| crystal | space group | system | theory | remark | result |
|---|---|---|---|---|---|
| Fe₂ZnAl | I-4m2 | - | r2SCAN+rVV10 | - | V/N 13 Å³/atom |
| CdHg5SeTe5 | P1 | I substituting for Te (site 1 of 5), 1 in 10 | DFT-PBEsol | - | ΔE_sub -0.2 eV |
| Ga3AlN2As2 | P3m1 | Te substituting for As (next to 4 Ga), 12.5% Te | SCAN | doubtful: the cell isn't fully relaxed | DOS within ~0.4 eV of E_F 0.102 states/eV per atom |
| Y₂Sc₂GaN₅ | R3m | point defect V_Y× (site 2 of 2), 30-atom supercell | DD-PBE0 | - | calculated largest spacing between adjacent energy levels near the Fermi level 1.587 eV; calculated gap between the highest occupied and lowest unoccupied levels 0.000 eV; largest on-site spin moment 0.246 μ_B |